{"compound": "Int2 of In-As bond oxidation by H2O2(aq) in In(OH)2(H2O)-AsH2, a cluster model of InAs", "system": "no further explicit waters, etchant at 1 mol/L, multistep oxidation; at this point: with the bond whole and no new group other than water on the metal after the oxidant has split", "method": "B3LYP-D4/C-PCM", "In-As distance (bond to the leaving group) [Å]": 2.690}
{"compound": "TS3 structure on the In–As cleavage pathway of In(OH)2(H2O)-AsH2 (a molecular model of InAs) reacting with HF in water", "system": "1 further explicit water, etchant at 1 mol/L, a path on which the metal first binds the new group; at this point: In-As breaks", "method": "B3LYP-D4/C-PCM", "In-As distance (bond to the leaving group) [Å]": 3.602, "magnitude of the imaginary frequency [cm-1]": 49}
{"compound": "the first transition state in the aqueous oxidation of the In-As bond of In(OH)2(H2O)-AsH2 (a cluster model of InAs) by H2O2", "system": "2 further explicit waters, etchant at 1 mol/L, multistep oxidation; at this point: In-O forms and H transfer", "method": "B3LYP-D4/C-PCM", "In-As distance (bond to the leaving group) [Å]": 2.580, "magnitude of the imaginary frequency [cm-1]": 671, "In-O distance (forming bond) [Å]": 2.661, "angle between the forming bond and the bond to the leaving group [degrees]": 107}